Calculated properties

formula; space group; case; functional; remark; result
HfO2 (polar orthorhombic, Pca2_1) co-doped with Y on 12.5% and Ge on 6.25% of cation sites, with charge-compensating vacancies on 3.12% of the O sublattice; -; cell and ions relaxed to zero stress, single Hf26Y4Ge2O62 SQS cell, single-domain state, 1 along the long axis, 3 along P measured from the fluorite phase; GGA-PBEsol; "not checked against measurements; functionals disagree widely"; "33 component of the piezoelectric strain tensor d -2.9 pm/V; d33,f of a substrate-clamped film along the c axis -3.76 pm/V"
amorphous indium gallium oxide with an atomic In:Ga ratio of 1:5; -; "O atom (of a hydroxyl; neighbours Ga at 1.96 Å (which has 5 O), In at 2.13 Å (6 O); H at 0.989 Å; 0.99 Å from the defect) at interstitial H (charge +1; as a hydroxyl; nearest metals Ga at 2.5 Å, Ga at 2.6 Å, In at 2.7 Å, Ga at 3.2 Å and Ga at 3.4 Å)"; r2SCAN with a full core hole; "such values missed their lab check; a learned potential made the glass; includes a lasting rearrangement of the glass"; "O K-edge NEXAFS onset shift referenced to the same atom without the defect 1.07 eV; shift of the intensity-weighted mean energy of the O K-edge absorption vs. the same atom with the defect absent 0.91 eV"
organosilicate glass (SiCOH) with one methyl group to three Si (modelled as Si30C10O55H30); -; reaction Si-O + HBr → Si-Br + H-O of one molecule with one Si-O bond, at one 1.62 Å bond picked for a low transition state, with the attacked Si bonded to 4 O, and the leaving O to 2 Si at an angle of 122° to the bond; r2SCAN on r2SCAN+rVV10 geometries; "barely checked against measurements; the glass is a bond-switching model; probably about 0.2 eV too low, to judge by coupled cluster on molecules; the attacked bond doesn't fully break"; "reaction barrier measured from the free molecule and the empty glass 0.93 eV; energy barrier relative to the most stable pre-reaction complex at the bond 1.15 eV"
amorphous Ga2O3; -; "O atom (neighbours Ga at 1.78 Å (which has 4 O), Ga at 1.82 Å (4 O); 2.41 Å from the defect) at interstitial H (charge -1; as H on metal; nearest metals Ga at 1.6 Å, Ga at 1.8 Å, Ga at 2.8 Å, Ga at 2.9 Å and Ga at 3.0 Å)"; HSE06 on r2SCAN geometries; "such values missed their lab check; a learned potential made the glass; usually not the lowest form at this charge"; "¹⁷O quadrupole coupling constant (C_Q) -6.11 MHz; quadrupolar asymmetry parameter ηQ 0.61"
gallium mononitride; -; technetium-for-gallium substitution, charge +1, spin 1/2, about Cs symmetry, nucleus: Ga with 4 N at 1.94 to 1.98 Å, 3.26 Å from the atom with the most spin; HSE06 hybrid DFT; the isotropic part lacks core polarization; "A_iso(⁶⁹Ga) 46.7 MHz; b(⁶⁹Ga) (axial hf term, A∥ = a + 2b) 4.37 MHz"
non-crystalline In–Ga–Zn oxide with [In]:[Ga]:[Zn] = 2:1:2; -; "O atom (bonded to 1 In and 2 Zn; 3.14 Å from the defect) at interstitial H (charge -1; as H on metal; nearest metals Zn at 1.6 Å, In at 2.1 Å, In at 2.6 Å, In at 3.0 Å and In at 3.4 Å)"; HSE06 on r2SCAN geometries; "such values missed their lab check; a learned potential made the glass; usually not the lowest form at this charge"; ¹⁷O quadrupole coupling constant (C_Q) 5.38 MHz
a parallel bilayer of GaSe sliding from AbbA BccB to AbbA CaaC stacking; -; at -2% biaxial strain, sites lettered from the bottom, anions in capitals; HSE06-D3(BJ) on r2SCAN+rVV10 geometries; not checked against measurements; "change in the electrostatic potential offset (upper vacuum plateau minus lower) 31.3 mV; switchable out-of-plane polarization P_2D (half the absolute change in dipole per area) 0.139 pC/m"
amorphous In-Ga-Zn oxide (In:Ga:Zn = 2:3:1); -; "O atom (bonded to 2 In and 1 Ga; 3.27 Å from the defect) at an O vacancy holding one H (charge -1; as H on metal; the missing O was bonded to 1 In, 2 Ga and 1 Zn; nearest metals In at 1.6 Å, Ga at 2.0 Å, Ga at 2.1 Å, Zn at 2.7 Å and Ga at 3.5 Å)"; LAK on r2SCAN geometries; "such values missed their lab check; a learned potential made the glass; it may ionize in a larger cell; metals trap two of the electrons, and in HSE06 such forms are almost never as stable as charge +1"; ¹⁷O quadrupole coupling constant (C_Q) 4.07 MHz
amorphous In-Ga-Zn oxide (In:Ga:Zn = 5:1:6); -; "Zn atom (bonded to 4 O; 2.04 Å from the defect) at an O vacancy holding two H (charge +2; as one H on metal and a hydroxyl; the missing O was bonded to 4 Zn; nearest metals Zn at 1.9 Å, Zn at 1.9 Å, Zn at 2.0 Å, Zn at 2.0 Å and Ga at 3.6 Å)"; r2SCAN meta-GGA; "not checked against measurements; a learned potential made the glass; without the cell's charged background, about 0.2 eV higher per unit of positive charge; with the core hole its sign may differ"; "Zn 1s binding energy shift without final-state effects, relative to the Zn average in the defect-free film 0.56 eV; initial-state contribution to the Zn 1s binding energy shift, referenced to the same atom with no defect present 0.86 eV"
ZrN; Fm-3m; Fe on Zr's site; RPBE on r2SCAN geometries; not checked against measurements; solution energy of Fe relative to bulk Fe and bulk Zr 3.52 eV
O-site N near the a-Al2O3/a-InGa3Zn2O8 interface; -; z = 1.1 Å into a-InGa3Zn2O8 (z = 0 at interface 1), bonding neighbors: 2 Ga, 1 In; HSE06 hybrid DFT; "one site in one model; the glass itself may hold the carrier; includes a wider rearrangement of the stack; not converged with the cell's size; this method missed its lab check; includes rebonding"; "vertical defect level above the valence band edge of amorphous InGa3Zn2O8, charge state +3 to +2 3.60 eV; lattice relaxation energy following the vertical +3 → +2 transition 1.61 eV; vertical defect level above the valence band edge of amorphous InGa3Zn2O8, charge state +2 to +3 0.11 eV; lattice relaxation energy following the vertical +2 → +3 transition 1.87 eV; ΔQ between the relaxed geometries of charge states +3 and +2 10.7 amu^½ Å"
bare Si(001)-2×1 surface; -; reaction PH2C(CH3)3(g) → PHC(CH3)3* + H* (dissociative adsorption) at facing atoms of two dimer rows (bare Si and bare Si), lateral cell area of 2.36 nm²; r2SCAN+rVV10; not checked against measurements; ΔE_ads before reaction (negative if bound) -1.82 eV
hydroxyl-terminated α-Al2O3(0001), 15.3 bridging OH per nm²; -; reaction O-H* + Cu(hfac)2 → O-Cu(hfac)* + Hhfac (first ligand exchange), lateral cell area of 1.37 nm²; ωB97M-V//r2SCAN+rVV10; not checked against measurements; "ΔE_ads before reaction (negative if bound) -2.13 eV; reaction energy from separated reactants to separated products 0.26 eV; reaction energy ΔE, separated reactants → separated products, at the most favorable site found -0.27 eV; reaction energy from separated reactants to adsorbed products, before desorption -0.95 eV; product desorption energy 1.21 eV"
non-crystalline In–Ga–Zn oxide with [In]:[Ga]:[Zn] = 5:1:3; -; "O atom (bonded to 1 In, 1 Ga and 1 Zn; 3.61 Å from the defect) at interstitial H (charge +1; as a hydroxyl; nearest metals In at 2.5 Å, In at 2.6 Å, Zn at 2.6 Å, In at 2.7 Å and Zn at 2.7 Å)"; r2SCAN meta-GGA; "not checked against measurements; a learned potential made the glass; without the cell's charged background, about 0.2 eV higher per unit of positive charge; with the core hole its sign may differ"; "O 1s binding energy shift without final-state effects, relative to the O average in the defect-free film -0.46 eV; initial-state contribution to the O 1s binding energy shift, referenced to the same atom with no defect present -0.09 eV"
a (101) superlattice of rutile TiO2 and HfO2; -; 3 and 1 cation planes in turn, stress-free, space group P21/c, the ideal rutile cell's axes; DFT-LDA; "the same calculation in r2SCAN+rVV10 missed its lab check; the rutile cell can't hold a distortion that may lower it; functionals disagree on whether it's polar; undoped rutile TiO2 comes out much too soft"; "soft-mode wavenumber along a 60 cm-1; soft-mode frequency (E ∥ b) 56 cm-1; soft phonon frequency for polarization along c 60 cm-1; soft-mode dielectric strength normalised to the sum over all polar phonons (E ∥ a) 0.16; ratio of the soft-mode dielectric strength to the ionic permittivity along b 0.32; relative contribution of the soft mode to the lattice dielectric constant along c 0.42"
cubic yttrium sesquioxide; Ia-3; hydrogen in an interstitial position, net spin moment: 1 μB for charge 0, 0 μB for charge -1, metastable defect configuration for charge 0; HSE06 hybrid DFT; "one charge is never the lowest (negative U); the host also self-traps holes; from an extrapolated curve; such barriers missed their lab check, and real ones can be far lower"; classical barrier for hole capture at charge state -1 (configuration-coordinate diagram) 0.08 eV
reaction Al(EtCp)* → Al* + (EtCp)* on Al-terminated NiAl(100); -; -; harmonic transition-state theory on rev-vdW-DF2; "this method missed its lab check on barriers; an adsorbate's ring lies on the surface, and has nearly left its metal; the barrier may be far too high, as the path may not begin at the reactant's lowest pose"; "log10 of the forward rate coefficient in s⁻¹ at 200 °C 8.2; log10 of the forward rate coefficient in s⁻¹ at 300 °C 9.3; log10 of the forward rate coefficient in s⁻¹ at 400 °C 10.0"
non-crystalline In–Ga–Zn oxide with [In]:[Ga]:[Zn] = 10:1:1; -; "O atom (neighbours Zn at 1.96 Å (which has 4 O), In at 2.15 Å (5 O), In at 2.27 Å (6 O), In at 2.33 Å (6 O); 2.14 Å from the defect) at an O vacancy (charge +2; the missing O was bonded to 2 In and 2 Zn; nearest metals Zn at 2.2 Å, In at 2.3 Å, In at 2.5 Å, Zn at 2.5 Å and In at 3.4 Å), 1 eV broadening applied, energy calibrant: measured ZnO peak"; r2SCAN with half a core hole; "such values missed their lab check; a learned potential made the glass"; "oxygen K-edge XAS onset (0.25 Mb cross-section threshold) 530.92 eV; absorption-weighted mean photon energy ⟨E⟩ at the O K edge from 528 to 548 eV 538.25 eV; position of the 1st of 5 absorption peaks at the O K edge 533.0 eV; photon energy of O K-edge absorption peak 2 of 5 534.7 eV; energy of the 3rd of 5 peaks in the O K-edge XAS spectrum 536.7 eV; 4th peak energy in O K-XANES (of 5 peaks) 539.1 eV"
PtF4_ads on platinum (111); -; -; rev-vdW-DF2; this method missed its lab check on binding energies; "harmonic-oscillator adsorption free energy at 10 Pa, 200 °C -1.44 eV; harmonic-oscillator adsorption free energy at 10 Pa, 300 °C -1.19 eV; harmonic-oscillator adsorption free energy at 10 Pa, 400 °C -0.93 eV"
surface reaction AlH(CH3)2* → AlH(CH3)* + CH3* on θ-phase CuAl2(101) (Al/Cu termination); -; -; harmonic transition-state theory on RPBE//rev-vdW-DF2; it probably has a faster way to split; "log10 of the forward rate coefficient in s⁻¹ at 200 °C 8.3; log10 of the forward rate coefficient in s⁻¹ at 300 °C 8.9; log10 of the forward rate coefficient in s⁻¹ at 400 °C 9.4; log10(k_rev/s⁻¹) at 300 °C, per site at unit coverages 8.3; log10 γ at 300 °C, γ = reaction probability per gas-surface collision -1.9"
single adsorbed platinum atom on (111)-oriented iridium strained 3% in biaxial tension; -; -; r2SCAN+rVV10; "this method missed its lab check on metal adatoms; the program warned about an electronic state"; adsorption energy relative to the free atom (negative = bound) -5.365 eV
trimolybdenum silicide; Pm-3n; gallium diffusing by the vacancy mechanism, on the Mo sublattice, in a pair with one Mo vacancy; optB86b-vdW on r2SCAN geometries; "not checked against measurements; an upper bound; activation energies built on it missed their lab check"; "Em (3D) 2.32 eV; maximum saddle-point energy of the dopant-moving jumps, with the lowest dopant–vacancy pair as zero 0.96 eV"
the aqueous oxidation of the Si-Si bond of SiH(SiH3)2-SiH3 (a cluster model of silicon) by H2O2; -; 1 further explicit water, etchant at 1 mol/L, multistep oxidation; ωB97M-V/SMD//B3LYP-D4; this method missed its lab check; "ΔG‡ at 25 °C (maximum rise in G from the reactants or any prior minimum) 138.9 kJ mol⁻¹; log10 of the reaction rate per bond in 1/s from the Eyring equation at 25 °C with 1 M etchant -11.5; decimal logarithm of the second-order Eyring rate coefficient per bond in dm³ mol⁻¹ s⁻¹ at 25 °C and infinite dilution -11.5"
non-crystalline In–Ga–Zn oxide with [In]:[Ga]:[Zn] = 1:4:1; -; "Ga atom (bonded to 4 O; 3.13 Å from the defect) at interstitial H (charge +1; as a hydroxyl; nearest metals Ga at 2.4 Å, Ga at 2.4 Å, Ga at 2.7 Å, In at 3.1 Å and Ga at 3.1 Å)"; LAK on r2SCAN geometries; "such values missed their lab check; a learned potential made the glass; the sign means little, as η is near 1"; ⁷¹Ga QCC (C_Q) -12.2 MHz
vacuum-separated ZrO2 (001) slab containing 6 cation planes and constructed from the antipolar orthorhombic structure (space group Pbca); -; bare surfaces, (hkl) referred to 10.1 × 5.3 × 5.1 Å, 1 La-for-Zr substitution and 1 H interstitial per 53 Å² cell, dopants in the outermost cation layer; one-shot HSE06 on r2SCAN+rVV10 orbitals and geometries; "not checked against measurements; includes a lasting rearrangement of the host"; doping reaction energy (reactants: H2O and hexagonal La2O3, by-product: monoclinic ZrO2) -2.102 eV per La
aluminium trifluoride; -; PKA on the F sublattice, α-AlF3 lattice, atom bound to 2 Al, 176-atom simulation cell, 0 K, knock-on along [-0.74 -0.26 1 0.58], 97° from the nearest bond direction, trajectory line passing 0.1 Å from the F atom 2.9 Å in front, single simulation with 24.8 eV given to the recoil; r2SCAN meta-GGA; not checked against measurements; excess potential energy ΔE_pot over the pristine lattice at the trajectory's highest-energy snapshot 16.08 eV
α-In2Se3-prototype In2S3 bilayer (top layer fourfold side down, bottom layer fourfold side up) sliding from AcBbA BcCaB to AcBbA CaAbC; -; -2% equibiaxial strain, bottom-up stacking notation, uppercase anions; optB86b-vdW; "not checked against measurements; a layer's own planes slip at some shifts, so it may keep its form only by symmetry"; "Frenkel-Kontorova shear soliton energy 0.625 eV/nm; tensile DW energy (FK model) 1.175 eV/nm; Frenkel–Kontorova soliton width for a tensile wall 6.83 nm"
InGaZnO4 (R3m) with W on 6.25% of the Zn sites (7.7×10²⁰ cm⁻³); -; crystal with Ga and Zn in separate layers, periodic array of neutral dopants, at the undoped r2SCAN lattice, site symmetry 3m, no spin-orbit coupling; TASK on r2SCAN geometries; not checked against measurements; "band-center energy of the second-lowest W d level in the minority-spin conduction band, referenced to the VBM 5.78 eV; second-lowest minority-spin W d conduction-band level, bottom above the VBM 5.73 eV; top of the second-lowest minority-spin W d level in the conduction band above the valence band edge 5.82 eV; occupation of the second-lowest minority-spin W d level in the CB 0.0 %; W share of the second-lowest minority-spin W d level in the conduction band 61 %"
first transition state in the aqueous cleavage of the Si-O bond of Si(NH2)2(OH)-OSiH3 (a cluster model of silicon oxynitride) by HF with HCl; -; "3 further explicit waters, etchant at 1 mol/L, its parts already together, associative path; at this point: Si-F forms and H transfer"; B3LYP-D4/C-PCM; -; "internuclear distance of the scissile Si–O bond to the leaving group 1.628 Å; imaginary frequency magnitude 193 cm-1; forming Si–F bond distance 2.379 Å; entering group–reaction centre–leaving group angle 81 degrees"
Zn- and W-codoped o-Hf0.5Zr0.5O2 (Pca2₁), Zn at 3.12% and W at 3.12% of the cation sublattice; -; no applied stress, one quasirandom Hf15Zr15ZnWO64 supercell, single-domain homogeneous reversal by way of the T phase (P4_2/nmc); HSE06 on r2SCAN+rVV10 geometries; the tetragonal structure is no minimum here, so the path may pass by others; theoretical band gap (at the transition state) 4.16 eV
N vacancy with added F near the interface of h-BN on monolayer MoS2; -; 1.8 Å into the h-BN from interface 1; TASK; "one site in one model; a metastable level in HSE06; includes a wider rearrangement of the stack; its depth differs with its charge; the same calculation in HSE06 missed its lab check"; defect level (+1/0) above the valence band edge of monolayer MoS2 0.59 eV
ordered Ga0.5Al0.5Sb; P-4m2; magnesium-for-aluminum substitution, ordered phase of the alloy; HSE06 + a hydrogenic model with r2SCAN's band mass; "spin-orbit coupling matters here, and is left out; not checked against measurements"; "(-/0) thermodynamic transition level above the valence band edge 0.02 eV; (-/0) thermodynamic transition level below the conduction band edge 1.07 eV"